Calculated properties

amorphous InGaZnO4, O atom (bonded to 1 In, 1 Ga and 1 Zn; 3.25 Å from the defect) at an O vacancy (charge +2; the missing O was bonded to 1 In, 1 Ga and 2 Zn; nearest metals Ga at 2.0 Å, Zn at 2.1 Å, Zn at 2.2 Å, In at 2.4 Å and Ga at 3.5 Å) | r2SCAN meta-GGA (remark: not checked against measurements; a learned potential made the glass; without the cell's charged background, about 0.2 eV higher per unit of positive charge; with the core hole its sign may differ) | O 1s binding energy shift without final-state effects, relative to the O average in the defect-free film -0.81 eV | initial-state O 1s core-level binding energy shift relative to the same atom in the defect-free structure 0.15 eV